{"compound": "monoclinic Ta2O5 (100) with a SiC (110) [F-43m] overlayer", "method": "r2SCAN+rVV10", "work of separation (WoS) [J/m²]": 1.94, "shortest nearest-neighbour distance across the interface [angstrom]": 1.43, "interface dipole potential [eV]": -0.13}
{"compound": "orthorhombic Rb2S3 (110) with a cubic PbTe (100) overlayer", "method": "r2SCAN+rVV10", "work of separation (WoS) [J/m²]": 0.28, "shortest nearest-neighbour distance across the interface [angstrom]": 2.93, "interface dipole potential [eV]": 0.98}